Calculated properties

## InGaZnO4 (amorphous, quench rate = 3 K/ps), Zn atom (bonded to 4 O; 2.80 Å from the defect) at an O vacancy (charge +2; the missing O was bonded to 3 In; nearest metals In at 2.2 Å, In at 2.3 Å, In at 2.4 Å, Zn at 2.8 Å and Ga at 3.4 Å)
r²SCAN results
remark: not checked against measurements; a learned potential made the glass; includes a lasting rearrangement of the glass; without the cell's charged background, about 0.2 eV higher per unit of positive charge; with the core hole its sign may differ
initial-state Zn 1s core-level shift (CLS) from the mean Zn binding energy in the defect-free film: -0.29 eV
initial-state Zn 1s core-level binding energy shift relative to the same atom in the defect-free structure: 0.34 eV

## Cu substituting for Ru at the Σ3 (111)[1-10] symmetric tilt grain boundary in CsCl-type RuAl, 1.62 solute atoms per nm²
PBEsol results
remark: not checked against measurements; the solute's site lies off the boundary plane
ΔE_seg, most stable site, referenced to the like site in bulk RuAl (negative for binding): 0.03 eV

## bromellite (BeO), In_Be, charge -1
PBEsol results
remark: from a small supercell, whose images affect the defect strongly
on-site force constant of In along the softest direction: 16.4 eV/Å²
middle eigenvalue of the on-site force-constant matrix of In: 16.7 eV/Å²
largest eigenvalue of the on-site force-constant matrix of In: 16.7 eV/Å²

## Ir/Ir(111), single adatom at an A-type step with alternating Ir and Mn edge atoms
transition-state theory on PBEsol results
remark: the same calculation in r2SCAN+rVV10 missed its lab check on barriers; the adatom is metastable, as it's lower once it enters or rearranges the surface; the added element's arrangement is assumed; the prefactor is assumed, and may be tenfold off; only a scale, as the barrier is under 3 kT
interlayer mass-transport rate per path, exchange mechanism, downward, at 250 °C: 3.3e+11 s⁻¹
interlayer mass-transport rate per path, exchange mechanism, downward, at 400 °C: 5.3e+11 s⁻¹

## gas-phase ligand exchange between Ga(CH3)3 and SiH2Cl2 to form GaH(CH3)2 and SiHCl2CH3
ωB97X-D3(BJ) results
reaction entropy ΔSr (298 K, 1 bar): 3.0 J/(mol K)
zero-point energy difference (products minus reactants): -0.5 kJ mol⁻¹

## SiCl4 on Mo(110) precovered with 0.5 ML O in threefold hollow sites, (2×1) cell, coverage 0.89 per nm², intact
RPA@PBEsol//r²SCAN+rVV10 results
remark: not checked against measurements; at best metastable, as a reacted form is lower in r2SCAN+rVV10
Ead (negative values indicate attraction to the surface): -0.41 eV

## β-Si3N4(0001) with a mixed termination of 6.0 NH2 nm⁻² and 6.0 NH nm⁻², etch step (*N)2(*NH)GeF + HF(g) → (*N)2GeF2···*NH2 (HF adding across the Ge-N back bond (to *NH); Ge in place of the reacting Si atom), 1.50 nm² cell
HSE06-D3(BJ)//r²SCAN+rVV10 results
calculated E_gap (thin slab, incl. surface states, before reaction): 4.38 eV
slab valence band maximum (VBM) including surface states, relative to vacuum, before reaction: -5.09 eV
LUMO level of the slab before the etch step (E_vac = 0): -0.70 eV
calculated band gap of the thin slab at the transition state, including surface states: 4.63 eV
calculated gap between the highest occupied and lowest unoccupied levels of the thin slab with adsorbed products, including surface states: 4.50 eV

## amorphous HfO2 on amorphous SiO2, Si atom (bonded to 3 O at 1.71 to 1.87 Å; 1.6 Å from the defect's centre; 2.1 Å into the amorphous SiO2 from the interface) at an O vacancy (charge -2; 3.1 Å into the amorphous SiO2 from the interface) in a stack
HSE06 ΔSCF results
remark: atoms' shifts narrowly missed their lab check; one small model of the interface; the frozen core made Si's shifts 12% too large in test molecules
core-level shift (CLS) of Si 2p from its mean binding energy inside the pristine (defect-free) amorphous SiO2: -2.93 eV

## amorphous HfO2 surface with a starting OH density of 6.7 nm⁻², of which 0.8 nm⁻² has been replaced by chlorine, 1.20 nm² cell
r²SCAN+rVV10 results
remark: one patch of a glass that a learned potential made
surface-modification-induced change in vacuum level relative to the electrostatic potential at the slab center: 0.63 eV

## a-Al2O3 (7.2 OH/nm²), Mo(C6H6)2 adsorbed on a full inhibitor layer of bis(dimethylamino)dimethylsilane (bound by SiMe2(NMe2)2 + H* → SiC4H12N* + C2H7N; 1.8 per nm²), less one molecule per cell,, 1.11 nm² cell, gas at 10 Pa
transition-state theory on HSE06-D3(BJ)//r²SCAN+rVV10 results
remark: not checked against measurements; a structure isn't fully relaxed; one patch of a glass that a learned potential made; the slab has a lower form; with estimated vibrations
log10 of the equilibrium site occupancy (fraction of sites) by the intact molecule at 250 °C, neglecting reactions: -2.3

## alpha-quartz SiO2, H_i, charge -1, C1 symmetry, local vibrational mode: the 2nd highest of 3, a bend or wag of H across its bond to Si
r²SCAN results
remark: may lie within the host's longitudinal optical band
fractional contribution of the defect's hydrogen atom to the kinetic energy of the mode: 0.75
kinetic energy fraction of the mode localized on an O atom near the defect: 0.17
inclination to the c axis of the motion of the hydrogen atom in the defect: 26 degrees

## additional F atom in a-Ta4N5, in one cell, at the highest saddle of the easiest endless path, with nearby atoms Ta 2.00, Ta 2.15, N 2.16, N 2.21 Å away, without zero-point energy
RPBE on rescaled r²SCAN geometries results
remark: not checked against measurements; for H in metallic glasses such barriers are mostly above the measured ones; a learned potential made the glass
Ea for permeation from F2(g) per atom: -0.74 eV
diffusion activation energy ED: 2.76 eV

## dissociative electron capture by gaseous GeCl4(NH3) to give GeCl3(NH3) + Cl⁻
B2GP-PLYP-D3(BJ)//ωB97X-D3(BJ) results
remark: not checked against measurements
Eth (thermochemical, 0 K): -0.14 eV

## aqueous [CoCl5(OH)]³⁻ ion, octahedral, singlet
ωB97M-V/SMD//B3LYP-D4 with no outer waters results
remark: a closed shell was kept, though an open one is lower
q_IAO(Co): 1.22 e
mean IAO partial charge on the Cl ligands: -0.71 e
OH ligand charge (IAO): -0.67 e
IAO charge on the most positive H: 0.347 e

## sinoite (Si2ON2), K_i
HSE06 results
remark: a lower state may be missing; the carriers may be the host's own; a further charge may be stable; this method missed its lab check
only stable charge state: 1 e

## Br-adsorbed Al(110) (θ = 17.8 Br/nm², initially adsorbate-free surface), 0.90 nm² cell
r²SCAN+rVV10 results
remark: a rebuilt layer, which a real surface needn't reach; this method missed its lab check on level shifts
Φ: 5.50 eV
ΔΦ relative to the unmodified surface: 1.33 eV

## appearance of Cl⁺ from gaseous BClBr2 under electron impact (co-products: BBr2 + 2 e⁻)
CCSD(T)//ωB97X-D3(BJ) results
remark: not checked against measurements
Eth (thermochemical, 0 K): 17.88 eV

## a free-standing (101) film of 7 cation layers cut from polar orthorhombic (Pca21) ZrO2, polar axis c, bare
r²SCAN+rVV10 results
remark: not checked against measurements; it may have no barrier to the lower form; only metastable
effective CN in cation plane 1, counted from the surface toward which the polarization points: 4.6
effective CN in cation plane 2, counted from the surface toward which the polarization points: 6.1
effective CN in cation plane 3, counted from the surface toward which the polarization points: 6.3
effective CN in cation plane 4, counted from the surface toward which the polarization points: 6.5
effective CN in cation plane 5, counted from the surface toward which the polarization points: 6.6
effective CN in cation plane 6, counted from the surface toward which the polarization points: 6.1

## gaseous MoCpH(CO)3, name: tricarbonyl(cyclopentadienyl)hydridomolybdenum
ωB97X-D3(BJ) results
zero-point energy: 3.229 eV

## bare Si(100), with buckled dimers (p(2×2)) versus amorphous Al2O3 with 7.2 OH per nm², initial uptake of methylsilane with no inhibitor, precursor at 10 Pa
transition-state theory on r²SCAN+rVV10 (no better than guessing on published processes) results
remark: this method missed its lab check on sticking probabilities; first steps on ideal surfaces, not a film's selectivity; one patch of a glass that a learned potential made; the limits are for a further step that takes 1 s or no time; the slab has a lower form; this approach missed its lab check on selectivity; uptake on Al2O3 may be too high; uptake on bare Si may be too low
log10 relative uptake rate (bare Si vs. Al2O3, 600 °C, lower limit): 3.2
upper limit of the log10 uptake rate ratio, bare Si vs. Al2O3, at 600 °C: 4.2

## SiHCl3* dissociation to SiCl3* and H* on the Co/Si-terminated CoSi(100) surface at a preadsorbed O coverage of 7.7 nm⁻², 1.17 nm² cell
optB88-vdW//rev-vdW-DF2 results
remark: the same calculation in rev-vdW-DF2 missed its lab check on clean surfaces' barriers; the layer has a lower arrangement that the search missed; the surface itself rearranges; counts from the reactant's rearranged layer; the barrier may be too low, as DFT didn't follow the whole path
transition-state energy relative to the gas-phase reactant: -0.58 eV

## Ga on Te's site in free-standing monolayer 2H-MoTe2
HSE06 results
remark: such sites, shapes and spins missed their lab check
shortest Ga–Mo interatomic distance at charge +1: 2.45 Å
Bader charge of the Ga atom in charge state +1: 0.19 e
net spin magnetic moment (q = 0): 1 Bohr magnetons
shortest Ga–Mo interatomic distance at charge 0: 2.50 Å
Bader charge of the Ga atom in charge state 0: 0.20 e
net spin magnetic moment (q = -1): 0.0 Bohr magnetons

## fluorinated β-Ga2O3(010), with 2.9 terminal F and 8.7 bridging F per nm², band of the Ga-F stretch of F bonded to Ga (4 modes per cell), 1.4 nm² cell
rev-vdW-DF2 results
remark: such values missed their lab check in r2SCAN+rVV10
intensity-weighted average harmonic wavenumber: 653 cm^-1

## F_O in amorphous In-Zn oxide (In:Zn = 1:3), at an O site originally bonded to Zn at 1.97 Å, Zn at 1.99 Å, Zn at 2.06 Å, In at 2.22 Å
HSE06 results
remark: a learned potential made the glass; not checked against measurements; one site in one model
O vacancy filling energy relative to ½F2 (q = 0 empty, q = +1 filled, EF at the CBM, negative if exothermic): -4.87 eV
O vacancy filling energy relative to ½F2 (q = +2 empty, q = +1 filled, EF at the CBM, negative if exothermic): -4.39 eV

## gas-phase reaction SeMe(CF3) → SeMe + CF3
PBE0-D3(BJ) results
bond-breaking enthalpy at 298 K: 258.6 kJ mol⁻¹
ΔrS(298 K, 1 bar): 165 J/(mol K)

## amorphous indium gallium zinc oxide with an atomic ratio of In:Ga:Zn = 1:3:6, H atom (neighbours Zn at 1.73 Å (which has 3 O), Ga at 1.85 Å (3 O); nearest O at 2.55 and 2.77 Å) at an O vacancy holding one H (charge 0; as H on metal; the missing O was bonded to 1 Ga and 3 Zn; nearest metals Ga at 1.8 Å, Zn at 1.9 Å, Zn at 2.4 Å, Zn at 2.7 Å and Ga at 2.9 Å)
HSE06 on r²SCAN geometries results
remark: a learned potential made the glass; it may ionize in a larger cell; this form is never the stable one in HSE06
s-channel spin population in the atom's projector augmented-wave sphere: 0.021 electrons

## CCCC adsorbate on Al3Ta(110), Al-terminated
rev-vdW-DF2 results
nearest-neighbour C_ads–Al_surf distance: 1.92 Å
nearest-neighbour C_ads–Ta_surf distance: 2.26 Å
maximum C–C bond distance in the adsorbate: 1.48 Å

## B-doped wurtzite AlN with B on 16.7% of cation sites, (0001) film at -2% biaxial strain, one quasi-random Al40B8N48 cell
r²SCAN+rVV10 results
remark: not checked against measurements
basal-plane static dielectric constant at fixed strain: 8.11
static dielectric constant along c at fixed strain: 12.05

## BOCl2 → BCl2 + O (gas phase)
ωB97M-V//ωB97X-D3(BJ) results
remark: not checked against measurements
bond strength (BDE, 0 K): 5.91 eV

## bixbyite In2O3, In-vacancy-assisted migration of In-site Y, path: the lowest for long-range travel, charge -3
r²SCAN results
remark: a rival form or path lies close; not checked against measurements
migration volume ΔVm = ∂Em/∂P: -1.2 Å^3
biaxial strain sensitivity of the activation energy for migration, (001) plane, tension positive, signed minimum over orientations: -145 meV/%
strain derivative of the migration barrier for biaxial strain in the (001) plane (tensile positive), maximum over orientations: 174 meV/%
min. dE_m/dε over orientations (uniaxial stress ∥ [110], tensile ε > 0): -62 meV/%
maximum strain derivative of the migration barrier over orientations, uniaxial stress along [110] (tensile strain positive): 107 meV/%

## organosilicate glass (SiCOH) with two methyl groups to three Si (modelled as Si27C18O45H54), one triplet O2 molecule, at one cell's bottleneck, centred 1.84 Å from the nearest atom of the undisturbed glass, closest contact O to H 2.23 Å
r²SCAN+rVV10 results
remark: not checked against measurements; the glass is a bond-switching model; the search can miss sites where the gas takes an electron or reacts
permeation barrier (highest point on the lowest-barrier path through the glass, relative to the free gas): 0.32 eV
overall diffusion barrier along the optimal minimum-energy path (MEP) through the glass, referenced to the lowest-energy site: 0.54 eV
ZPE correction to the permeation barrier: 0.04 eV

## OsAl [Pm-3m], 0.2 at.% excess Al
r²SCAN + transition-state theory with r²SCAN vibrations results
remark: this method missed its lab check on diffusion in compounds; uses lower magnetic states in which it wasn't relaxed; a lower path may exist
Arrhenius activation energy of the Al net-transport diffusion coefficient (not the tracer one) at 300 °C: 3.75 eV
log₁₀ of the Al diffusivity for net mass transport (not the tracer diffusivity) in cm²/s at 100 °C: -54.7
log₁₀ of the Al diffusivity for net mass transport (not the tracer diffusivity) in cm²/s at 300 °C: -37.0
log₁₀ of the Al diffusivity for net mass transport (not the tracer diffusivity) in cm²/s at 400 °C: -32.1
frequency factor D0 for net Al transport (not the tracer value): 9e-05 cm²/s
diffusion activation volume of Al, net mass transport rather than tracer: 1.02 atomic volumes